Computed values

Task: estimate the BEEF-vdW on rev-vdW-DF2 geometries result for an ordered monolayer of the phosphonic acid C2H7O3P (R-PO(OH)2 → RPO3H* + H*, R = ethyl, H* on a surface anion) on bare m-WO₃(001) surface (3.69 molecules/nm², 2 per cell) (remark: not checked against measurements; protons moved, so the layer isn't quite the equation's product).
Answer: grafting energy per molecule from the vapour onto the ungrafted surface (favourable when negative) -1.43 eV

Q: What does rev-vdW-DF2 give for an ordered monolayer of the alcohol C4H10O (R-OH → RO* + H*, R = butyl, H* on a surface anion) on clean Cu₂O(111) surface (3.23 molecules/nm², 1 per cell) (remark: not checked against measurements; a non-stoichiometric surface may be more stable; protons moved, so the layer isn't quite the equation's product; includes a rearrangement of the surface)?
A: The grafting energy per molecule from the vapour onto the ungrafted surface (favourable when negative) is -1.47 eV and the reaction energy per unit area relative to the uncoated surface and gas-phase molecules (negative = favorable) is -4.7 eV/nm².

Q: What does rev-vdW-DF2 give for an ordered monolayer of the alkyne C20H38 (R-C≡CH → RCC* + ½ H2, R = octadecyl) on clean Cu(111) (5.21 molecules/nm², 2 per cell) (remark: not checked against measurements)?
A: The grafting energy per molecule from the vapour onto the ungrafted surface (favourable when negative) is -2.12 eV, the reaction energy per unit area relative to the uncoated surface and gas-phase molecules (negative = favorable) is -11.1 eV/nm² and the Φ_bare is 5.07 eV.

Q: What does r2SCAN+rVV10 on rev-vdW-DF2 geometries give for an ordered monolayer of the thiol C18H38S (R-SH → RS* + H*, R = octadecyl, H* on a surface anion) on bare rutile SnO2(110) (4.66 molecules per nm², 2 per cell) (remark: not checked against measurements; sensitive to the slab's thickness; the slab's gap closes, so charge may pass between its sides)?
A: The grafting energy per molecule from the vapour onto the ungrafted surface (favourable when negative) is -2.89 eV.

Task: estimate the rev-vdW-DF2 result for an ordered monolayer of the phosphonic acid C12H27O3P (R-PO(OH)2 → RPO3H* + ½ H2, R = dodecyl) on bare Au(111) (4.58 molecules per nm², 1 per cell) (remark: not checked against measurements; without the herringbone reconstruction).
Answer: grafting energy per molecule from the vapour onto the ungrafted surface (favourable when negative) -1.38 eV, reaction energy per unit area relative to the uncoated surface and gas-phase molecules (negative = favorable) -6.3 eV/nm² and Φ_bare 5.44 eV

Q: What does rev-vdW-DF2 give for an ordered monolayer of the phosphonic acid C11H25O3P (R-PO(OH)2 → RPO3H* + ½ H2, R = undecyl) on clean Mo(110) (4.09 molecules/nm², 2 per cell) (remark: not checked against measurements)?
A: The grafting energy per molecule from the vapour onto the ungrafted surface (favourable when negative) is -3.57 eV, the reaction energy per unit area relative to the uncoated surface and gas-phase molecules (negative = favorable) is -14.6 eV/nm² and the Φ_bare is 4.83 eV.

Q: What does rev-vdW-DF2 give for an ordered monolayer of the alcohol C18H38O (R-OH → RO* + ½ H2, R = octadecyl) on clean W(110) (3.54 molecules/nm², 1 per cell) (remark: not checked against measurements)?
A: The grafting energy per molecule from the vapour onto the ungrafted surface (favourable when negative) is -3.08 eV, the reaction energy per unit area relative to the uncoated surface and gas-phase molecules (negative = favorable) is -10.9 eV/nm² and the Φ_bare is 5.07 eV.

Task: estimate the BEEF-vdW on rev-vdW-DF2 geometries result for an ordered monolayer of the thiol C12H10S (R-SH → RS* + ½ H2, R = biphenyl-4-yl) on bare TiN(100) (3.74 molecules per nm², 1 per cell) (remark: not checked against measurements).
Answer: grafting energy per molecule from the vapour onto the ungrafted surface (favourable when negative) -1.37 eV and Φ_bare 3.15 eV